First-principles data

At the r2SCAN+rVV10 level, Bi2SnS4 (space group Pnma) shows an average Bader charge of Bi of 1.35 e, an average Bader charge of Sn of 1.11 e and an average Bader charge of S of -0.95 e.
According to r2SCAN+rVV10, RbBiHg2Br8 (space group P-1) has an average Bader charge of Rb of 0.87 e, an average Bader charge of Bi of 1.52 e, an average Bader charge of Hg of 0.73 e and an average Bader charge of Br of -0.48 e.
According to r2SCAN+U, trigonal CaF6VZn (space group #163) has an average Bader charge of Ca of 1.71 e, an average Bader charge of Zn of 1.51 e, an average Bader charge of V of 1.61 e and an average Bader charge of F of -0.81 e.
According to r2SCAN+rVV10, trigonal GeI2La2 (space group #164) has an average Bader charge of La of 1.64 e, an average Bader charge of Ge of -1.91 e and an average Bader charge of I of -0.69 e.
At the r2SCAN level, orthorhombic BaCrLa2N4 (space group #63) shows an average Bader charge of Ba of 1.38 e, an average Bader charge of La of 1.81 e, an average Bader charge of Cr of 1.53 e and an average Bader charge of N of -1.63 e.
According to r2SCAN, tetragonal O4RuSb (space group #109) has an average Bader charge of Ru of 1.65 e, an average Bader charge of Sb of 3.01 e and an average Bader charge of O of -1.16 e.
According to r2SCAN+rVV10, rhombohedral Br6Li2Sn (space group #148) has an average Bader charge of Li of 0.91 e, an average Bader charge of Sn of 1.79 e and an average Bader charge of Br of -0.60 e.
According to r2SCAN, LaN2 (space group C2/c) has an average Bader charge of La of 1.83 e and an average Bader charge of N of -0.91 e.